[TASK] V_In + 3 H near the a-Al2O3/a-In3GaZn2O8 interface, in the amorphous In3GaZn2O8, 2.3 Å away from interface 1 (remark: one site in one model; a metastable level in HSE06; the glass itself may hold the carrier; the same calculation in HSE06 missed its lab check): Fermi level above the amorphous In3GaZn2O8 VBM at which charge states +2 and +1 have equal formation energy = 0.92 eV
[HSE06] O vacancy with 2 neighboring O replaced by 2 N, near the a-HfO2/a-In3GaZn2O8 interface, in the amorphous HfO2, 0.1 Å away from interface 1 (remark: one site in one model; the glass itself may hold the carrier; the defect moves or rebonds away from this site; an unsure charge correction; this method missed its lab check): Fermi level above the amorphous In3GaZn2O8 VBM at which charge states +4 and +3 have equal formation energy = 1.32 eV